First-principles data

HISS gives an O vacancy near the interface of amorphous Al2O3 on SnO(001) (7.6 Å into the SnO from interface 2, at a site bonded to 4 Sn) (remark: one site in one model; one charge is only metastable; not converged with the cell's size; the same calculation in HSE06 missed its lab check) a transition level above valence band of SnO (+2/+1) of -0.26 eV. r²SCAN ΔSCF predicts that the complex formed by a substitutional Be atom and a H interstitial in C [#227] (charge -1, atom: Be with 1 H at 1.22 Å and 4 C at 1.59 to 1.87 Å, part of the defect) (remark: such values missed their lab check, which had only other elements; one k-point can split like atoms by about 0.3 eV) has a core-level Be 1s binding-energy shift (relative to Be on C's site at charge -2) of 2.65 eV. harmonic transition-state theory on optB88-vdW//rev-vdW-DF2 predicts that CH₃CH₂OH* → CH₃CHOH* + H* on Cp-precovered Mo(110) (2.3 Cp/nm²) (A = 1.75 nm²) (remark: the same calculation in rev-vdW-DF2 missed its lab check on clean surfaces' barriers) has a log10 of the forward rate constant in s⁻¹ (200 °C) of 3.5, a log10 of the forward rate constant in s⁻¹ (300 °C) of 5.0, a log10 of the forward rate constant in s⁻¹ (400 °C) of 6.1 and a log10 of the backward rate constant in s⁻¹ (300 °C, per site at unit coverages) of 1.4. r²SCAN with half a core hole predicts that an O atom (neighbours Ga at 1.81 Å (which has 4 O), Zn at 2.00 Å (4 O), In at 2.22 Å (6 O)) in amorphous indium gallium zinc oxide with an atomic ratio of In:Ga:Zn = 3:1:2 (pristine, quenched model 5, 1 eV broadening, energies calibrated against the measured ZnO peak) (remark: such values missed their lab check; a learned potential made the glass) has an onset of the O K-edge absorption (where the cross-section reaches 0.25 Mb) of 531.63 eV, a centroid of the O K-edge absorption (over 528 to 548 eV) of 538.93 eV, a peak energy of the O K-edge absorption (1st of 3 peaks) of 535.0 eV, a peak energy of the O K-edge absorption (2nd of 3 peaks) of 538.6 eV and a peak energy of the O K-edge absorption (3rd of 3 peaks) of 546.4 eV. ωB97X-D3(BJ) gives an intermediate in the formation of Pt(CH₃O)₂F₄ and HF from Pt(CH₃O)F₅ and CH₃OH by vapor-phase protonolysis (triplet, whose only reacting bonds are the old Pt-F and the new H-F) a F-H distance (additional bond between the two reactants) of 1.58 Å, a F-H Mayer bond order (additional bond between the two reactants) of 0.15, a total Hirshfeld charge on the first reactant's atoms of -0.25 e and a net spin population on the first reactant's atoms of 0.97. PBEsol + non-self-consistent spin-orbit coupling on rescaled r²SCAN geometries predicts that a self-supporting film (orientation (0001), thickness 1.3 nm) of TaN [#187] (9 atomic planes, Ta termination on each side, ordered N adsorption on the top surface at 6.7 atoms nm⁻², [112̄0] transport at 300 K) (remark: not checked against measurements; a slightly lower magnetic state may exist) has a ballistic conductance per width (Fermi level shifted by -0.2 eV) of 9.01 G₀/nm, a ballistic conductance per width (Fermi level shifted by -0.1 eV) of 8.33 G₀/nm, a ballistic conductance per width (Fermi level shifted by +0.1 eV) of 6.77 G₀/nm and a ballistic conductance per width (Fermi level shifted by +0.2 eV) of 6.51 G₀/nm. r2SCAN meta-GGA gives an O atom (bonded to 2 Ga and 1 Zn; 3.09 Å from the defect) at interstitial H (charge -1; as a hydroxyl; nearest metals Ga at 2.5 Å, Zn at 2.5 Å, Zn at 2.5 Å, Ga at 3.0 Å and Ga at 3.0 Å) in Ga-Zn-O in the amorphous phase (Ga:Zn at. ratio 2:1) (remark: not checked against measurements; a learned potential made the glass; metals trap two of the electrons; includes a lasting rearrangement of the glass; without the cell's charged background, about 0.2 eV higher per unit of positive charge; with the core hole its sign may differ) an initial-state O 1s binding-energy shift (relative to its element's mean in the defect-free film) of -0.06 eV and an initial-state O 1s binding-energy shift (relative to the same atom without the defect) of 0.01 eV. optB88-vdW//rev-vdW-DF2 gives the dissociation step *SiHCH₃ → *CH₃ + *SiH on the (110) facet of CoSi₂ terminated by both Co and Si (remark: not checked against measurements) a reaction energy (each species adsorbed separately) of -0.01 eV.